Computed values

According to HSE06, CsKAg₂O₂ (space group Immm) (remark: doubtful: it includes the strain energy of another functional's geometry) has an E_mix (ref. CsAgO and KAgO, both I4/mmm) of 18.82 meV/atom.